DFT results

Task: estimate the r2SCAN+rVV10 result for the reaction RuO4 → RuO4* (in which the surface's Si-N bond parts) at a full inhibitor layer of benzotriazole (bound by benzotriazole + NH2* → C6H4N3* + NH3; 3.4 per nm²) on a-Si$_{3}$N$_{4}$ with 4.3 NH$_{2}$/nm² and 4.3 NH/nm² (1.16 nm² cell) (remark: not checked against measurements; a structure isn't fully relaxed; from a constrained structure, not a true saddle; its edge-sharing tetrahedra may be unusually reactive; one patch of a glass that a learned potential made; the slab has a lower form).
Answer: apparent activation energy relative to the separated reactants 2.65 eV, ΔE‡ (from the adsorbed state) 3.38 eV and increase in TS energy caused by the inhibitor, relative to the uninhibited surface, each at its best site 2.25 eV

Task: estimate the rev-vdW-DF2//r2SCAN+rVV10 result for the reaction [CHO2]* + HfCp(NMe2)3 → NMe2* + [CHO2]Hf(C5H5)(NMe2)2* (HfCp(NMe2)3 = (cyclopentadienyl)tris(dimethylamido)hafnium) at a full inhibitor layer of HCOOH (bound by HCOOH + OH* → CHO2* + H2O; 6.7 per nm²), less one molecule per cell, on a-HfO$_{2}$ with an OH site density of 6.7 sites/nm² (1.19 nm² cell) (remark: not checked against measurements; from a constrained structure, not a true saddle; one patch of a glass that a learned potential made; the top may be a constrained point on the way into the layer).
Answer: apparent activation energy relative to the separated reactants -0.26 eV

Task: estimate the optB88-vdW//r2SCAN+rVV10 result for the reaction Ru(EtCp)2 → C14H17Ru* + H* (by C-H scission; Ru(EtCp)2 = bis(ethylcyclopentadienyl)ruthenium) at a full inhibitor layer of methoxytrimethylsilane (bound by SiMe3(OMe) → SiC4H11O* + ½ H2; 2.5 per nm²), less one molecule per cell, on pristine Ru(0001) (1.57 nm² cell) (remark: not checked against measurements; a higher saddle may lie on the way).
Answer: apparent activation energy relative to the separated reactants 0.06 eV, ΔE‡ (from the adsorbed state) 1.13 eV and increase in TS energy caused by the inhibitor, relative to the uninhibited surface, each at its best site 1.73 eV

Task: estimate the r2SCAN+rVV10 result for the reaction O-H* + Hf(NMe2)4 → O-Hf(NMe2)3* + HNMe2 (Hf(NMe2)4 = tetrakis(dimethylamido)hafnium) at a full inhibitor layer of bis(dimethylamino)dimethylsilane (bound by SiMe2(NMe2)2 + H* → SiC4H12N* + C2H7N; 2.1 per nm²) on a-SiO$_{2}$ with an OH site density of 4.1 sites/nm² (1.45 nm² cell) (remark: not checked against measurements; one patch of a glass that a learned potential made; the slab has a lower form).
Answer: apparent activation energy relative to the separated reactants -0.27 eV, ΔE‡ (from the adsorbed state) 0.45 eV, ΔE$_{r}$ for forming the adsorbed products from the non-interacting reactants -1.28 eV and ΔE$_{rxn}$ (separated reactants → separated products) -0.76 eV

Task: estimate the rev-vdW-DF2 on r2SCAN+rVV10 geometries result for the reaction Zr-O + H2O → Zr-OH + H-O of one molecule with one Zr-O bond in ZrO$_{2}$ (amorphous) (at one 1.99 Å bond picked for a low transition state, with the attacked Zr bonded to 6 O, and the leaving O to 2 Zr at an angle of 119° to the bond) (remark: barely checked against measurements; a learned potential made the glass; other bonds change too; probably about 0.2 eV too low, to judge by coupled cluster on molecules; the search is unsure in glasses with a metal; the attacked bond doesn't fully break).
Answer: relative TS energy ΔE$_{TS}$ (w.r.t. the gas-phase reactant and guest-free glass) -0.18 eV and activation energy relative to the molecule's lowest-energy state next to the bond 0.17 eV

Task: estimate the r2SCAN+rVV10 result for the reaction Mo(MeCp)(CO)2(NO) → O* + C8H7MoNO2* (Mo(MeCp)(CO)2(NO) = dicarbonyl(methylcyclopentadienyl)(nitrosyl)molybdenum) at a full inhibitor layer of acetylacetone (enol) (bound by Hacac → C5H7O2* + ½ H2; 3.4 per nm²) on bare TiN(100) (1.78 nm² cell) (remark: not checked against measurements).
Answer: apparent activation energy relative to the separated reactants 1.27 eV and increase in TS energy caused by the inhibitor, relative to the uninhibited surface, each at its best site 3.78 eV

Task: estimate the HSE06-D3(BJ)//r2SCAN+rVV10 result for the reaction O-H* + Hf(NMe2)4 → O-Hf(NMe2)3* + HNMe2 (Hf(NMe2)4 = tetrakis(dimethylamido)hafnium) at a full inhibitor layer of acetylacetone (enol) (bound by Hacac + OH* → C5H7O2* + H2O; 3.6 per nm²), less one molecule per cell, on amorphous Al2O3 with 7.2 OH per nm² (1.11 nm² cell) (remark: not checked against measurements; an unconfirmed saddle; one patch of a glass that a learned potential made; the slab has a lower form).
Answer: apparent activation energy relative to the separated reactants 0.66 eV and ΔE‡ (from the adsorbed state) 1.44 eV

Task: estimate the rev-vdW-DF2//r2SCAN+rVV10 result for the reaction Mo(MeCp)(CO)2(NO) → Mo(MeCp)(CO)2(NO)* (between the inhibitors; Mo(MeCp)(CO)2(NO) = dicarbonyl(methylcyclopentadienyl)(nitrosyl)molybdenum) at a full inhibitor layer of (dimethylamino)trimethylsilane (bound by SiMe3(NMe2) → SiC5H14N* + ½ H2; 2.0 per nm²) on bare Mo(110) (1.54 nm² cell) (remark: not checked against measurements; the inhibitors move aside, over an unknown barrier; the top may be a constrained point on the way into the layer).
Answer: apparent activation energy relative to the separated reactants -0.08 eV and ΔE‡ (from the adsorbed state) 0.35 eV

Task: estimate the optB88-vdW//r2SCAN+rVV10 result for the reaction HfCp(NMe2)3 → Hf(C5H5)(NMe2)2* + NMe2* (HfCp(NMe2)3 = (cyclopentadienyl)tris(dimethylamido)hafnium) at a full inhibitor layer of acetic acid (bound by AcOH → C2H3O2* + ½ H2; 7.4 per nm²) on pristine W(110) (1.48 nm² cell) (remark: not checked against measurements; from a constrained structure, not a true saddle; the inhibitors move aside, over an unknown barrier).
Answer: apparent activation energy relative to the separated reactants 7.23 eV, ΔE‡ (from the adsorbed state) 8.02 eV and increase in TS energy caused by the inhibitor, relative to the uninhibited surface, each at its best site 9.46 eV

Task: estimate the r2SCAN on r2SCAN+rVV10 geometries result for the reaction B-O + HF → B-F + H-O of one molecule with one B-O bond in borosilicate glass with four B to 15 Si (modelled as Si30B8O72) (at one 1.38 Å bond picked for a low product, with the attacked B bonded to 3 O, and the leaving O to 2 B at an angle of 130° to the bond) (remark: barely checked against measurements; the glass is a bond-switching model; probably about 0.2 eV too low, to judge by coupled cluster on molecules).
Answer: relative TS energy ΔE$_{TS}$ (w.r.t. the gas-phase reactant and guest-free glass) 0.51 eV and activation energy relative to the molecule's lowest-energy state next to the bond 0.82 eV

Task: estimate the r2SCAN+rVV10 result for the reaction [C4H9O3P]H* + MoCl5 → [C4H9O3P]MoCl4* + HCl at a full inhibitor layer of butylphosphonic acid (bound by BuPO3H2 → PC4H10O3* + ½ H2; 5.4 per nm²) on pristine Cu(111) (1.48 nm² cell) (remark: not checked against measurements; from a constrained structure, not a true saddle).
Answer: apparent activation energy relative to the separated reactants 2.46 eV

Q: What does PBE0-D3(BJ) on r2SCAN+rVV10 geometries give for the reaction Si-CH3 + NH3 → Si-NH2 + CH4 of one molecule with one Si-CH3 bond in organosilicate glass (SiCOH) with CH3/Si = 1/3 (Si$_{30}$C$_{10}$O$_{55}$H$_{30}$ model) (at one 1.83 Å bond picked as typical, with the attacked Si bonded to 3 O and 1 C, and the leaving C to 3 H and 1 Si at angles of 110°, 111° and 111° to the bond) (remark: barely checked against measurements; the glass is a bond-switching model; probably about 0.2 eV too low, to judge by coupled cluster on molecules)?
A: The relative TS energy ΔE$_{TS}$ (w.r.t. the gas-phase reactant and guest-free glass) is 2.15 eV and the activation energy relative to the molecule's lowest-energy state next to the bond is 2.54 eV.